First-principles data

Compound  System  Method  Remark  Harmonic wavenumber [cm-1]
α-quartz SiO₂(0001) (9.7 geminal silanols nm⁻²)  band of the Si-O stretch of OH bonded to Si (mixed with the bend of OH bonded to Si; motion of the slab's own bonds; the lower in wavenumber of 2 such; one mode per cell) at the reacting site after the step O-H* + HfCl4 → O-HfCl3* + HCl, 1.4 nm² cell  r2SCAN+rVV10  such values missed their lab check in r2SCAN+rVV10; the product may have lower forms; less sure, as it couples to atoms that were held  911